Simulation summary

At the DFT (r2SCAN) level, Sc2CoAuC (space group P4/mmm) shows an average Bader charge of Sc of 1.69 e, an average Bader charge of Co of 0.01 e, an average Bader charge of Au of -1.66 e and an average Bader charge of C of -1.73 e.

At the DFT (r2SCAN) level, Ni15SnSb4 (space group P4/mmm) shows an average Bader charge of Ni of -0.12 e, an average Bader charge of Sn of 0.56 e and an average Bader charge of Sb of 0.31 e.

According to DFT (r2SCAN), ordered Ba0.25Sr0.75 (space group R-3m) has an average Bader charge of Ba of 0.26 e and an average Bader charge of Sr of -0.09 e.

At the r2SCAN+rVV10 level, CsPbSeF (space group R-3m) shows an average Bader charge of Cs of 0.86 e, an average Bader charge of Pb of 0.98 e, an average Bader charge of Se of -0.98 e and an average Bader charge of F of -0.86 e.

At the DFT (r2SCAN) level, SnGeF6 (space group C2/c) shows an average Bader charge of Sn of 1.71 e, an average Bader charge of Ge of 2.80 e and an average Bader charge of F of -0.75 e.

At the DFT (r2SCAN) level, Li3Pd2Sn (space group Fddd) shows an average Bader charge of Li of 0.85 e, an average Bader charge of Pd of -1.17 e and an average Bader charge of Sn of -0.22 e.

At the DFT (r2SCAN) level, La6RuSn2 (space group P-62m) shows an average Bader charge of La of 0.99 e, an average Bader charge of Ru of -2.15 e and an average Bader charge of Sn of -1.90 e.

At the DFT (r2SCAN) level, α-osmium tetraphosphide shows an average Bader charge of Os of 0.16 e and an average Bader charge of P of -0.04 e.

According to r2SCAN+U+rVV10, RbSrMnCl5 (space group C2/c) has an average Bader charge of Rb of 0.88 e, an average Bader charge of Sr of 1.63 e, an average Bader charge of Mn of 1.42 e and an average Bader charge of Cl of -0.79 e.

According to DFT (r2SCAN), BaPr2ZnO5 (space group I4/mcm) has an average Bader charge of Ba of 1.55 e, an average Bader charge of Pr of 2.14 e, an average Bader charge of Zn of 1.20 e and an average Bader charge of O of -1.41 e.

According to DFT (r2SCAN), VMn2Ru (space group F-43m) has an average Bader charge of V of 0.90 e, an average Bader charge of Mn of 0.22 e and an average Bader charge of Ru of -1.35 e.

According to DFT (r2SCAN), Li4ZnSeO6 (space group C2) has an average Bader charge of Li of 0.90 e, an average Bader charge of Zn of 1.34 e, an average Bader charge of Se of 2.85 e and an average Bader charge of O of -1.30 e.

According to DFT (r2SCAN), Sc2Co3Zn (space group P63/mmc) has an average Bader charge of Sc of 1.47 e, an average Bader charge of Co of -0.78 e and an average Bader charge of Zn of -0.61 e.

According to DFT (r2SCAN), NiSiSb (space group P21/c) has an average Bader charge of Ni of -0.48 e, an average Bader charge of Si of 0.36 e and an average Bader charge of Sb of 0.12 e.

At the r2SCAN+rVV10 level, Rb4NpSe5 (space group I4) shows an average Bader charge of Rb of 0.79 e, an average Bader charge of Np of 1.86 e and an average Bader charge of Se of -1.00 e.

According to r2SCAN+rVV10, C5H7Cl2N5O (space group Pnma) has an average Bader charge of C of 1.21 e, an average Bader charge of H of 0.49 e, an average Bader charge of O of -1.23 e, an average Bader charge of N of -1.34 e and an average Bader charge of Cl of -0.77 e.

According to DFT (r2SCAN), thorium digermanide (space group Cmcm) has an average Bader charge of Th of 1.67 e and an average Bader charge of Ge of -0.84 e.

At the DFT (r2SCAN) level, LaPt2Sn (space group P63/mmc) shows an average Bader charge of La of 1.67 e, an average Bader charge of Pt of -1.11 e and an average Bader charge of Sn of 0.56 e.

According to DFT (r2SCAN), Bi(SO4)(OH) (space group P21/c) has an average Bader charge of Bi of 2.16 e, an average Bader charge of H of 0.62 e, an average Bader charge of S of 4.08 e and an average Bader charge of O of -1.37 e.

At the r2SCAN+rVV10 level, LaICl2 (space group P21/m) shows an average Bader charge of La of 2.05 e, an average Bader charge of I of -0.60 e and an average Bader charge of Cl of -0.73 e.

At the r2SCAN+rVV10 level, K2Ba2USe6 (space group C2/m) shows an average Bader charge of K of 0.81 e, an average Bader charge of Ba of 1.43 e, an average Bader charge of U of 2.03 e and an average Bader charge of Se of -1.09 e.

At the DFT (r2SCAN) level, SmCuW2O8 (space group P-1) shows an average Bader charge of Sm of 2.33 e, an average Bader charge of Cu of 0.83 e, an average Bader charge of W of 3.05 e and an average Bader charge of O of -1.16 e.

According to DFT (r2SCAN), BaCuInSn2 (space group Imm2) has an average Bader charge of Ba of 1.24 e, an average Bader charge of Cu of -0.39 e, an average Bader charge of In of -0.05 e and an average Bader charge of Sn of -0.40 e.

According to r2SCAN+rVV10, NaScSnBr6 (space group P-31c) has an average Bader charge of Na of 0.87 e, an average Bader charge of Sc of 1.92 e, an average Bader charge of Sn of 1.26 e and an average Bader charge of Br of -0.68 e.